Computed values

Formula; Space group; Theory; Resistivity times mean free path along worst axis [×10⁻¹⁶ Ω m²]
La2IrAl3; R-3m; r²SCAN; 23.6